Simulation summary

## KGd(CO3)F2 (Fddd), (012) surface
r2SCAN results
specific surface energy: 0.42 J/m²

## monoclinic ScAl3N4 (No. 8), Cu_Al
the study of a defect (r2SCAN, against HSE06's band edges) results
defect formation enthalpy at mid-gap E_F under the growth conditions most favourable to the defect: 3.20 eV

## tetragonal MgPd3 (No. 139)
r2SCAN results
mass density: 9.36 g cm⁻³
E_compound − E_competing phases: 9 meV per atom
cohesive energy E_c: 3.96 eV/atom
D(E_F): 0.49 per eV per atom

## orthorhombic BaAg(001) surface (No. 62)
r2SCAN results
electron work function: 2.30 eV

## Hf3CN2 (Immm)
r2SCAN results
E_f: -1.71 eV/atom

## tetragonal MgCdZn2O4 (No. 121)
r2SCAN+rVV10 results
E_f: -1.83 eV/atom

## orthorhombic TiCoPt(101) surface (No. 63)
r2SCAN results
electron work function: 3.91 eV

## orthorhombic Cd16Zn16TeSe31 (No. 44)
HSEsol results
E_f: -0.77 eV/atom

## hexagonal Ta2NiGa3 (No. 194)
r2SCAN results
computed energy band gap: 0.00 eV

## AgInTe2 chalcopyrite
r2SCAN, under hydrostatic pressure results
hydrostatic bulk modulus: 42 GPa

## Ra2WO5 (P1)
HSE06 results
cell volume per atom: 21.2 Å³/atom

## rhombohedral Li3SrMnN3 (No. 148)
r2SCAN results
B_0: 87 GPa

## orthorhombic NaZr3N4 (No. 65)
r2SCAN results
B_0: 209 GPa

## AuSn15Te16 (R3m)
r2SCAN+rVV10 results
shear modulus of elasticity: 19 GPa
Young's modulus (Y): 47 GPa

## orthorhombic RbMnGaF6 (No. 62)
r2SCAN results
magnetization M: 0.00 μB per atom

## triclinic Y11WF36 (No. 1)
r2SCAN results
mass density: 5.56 g cm⁻³
E_compound − E_competing phases: 86 meV per atom
cohesive energy E_c: 6.01 eV/atom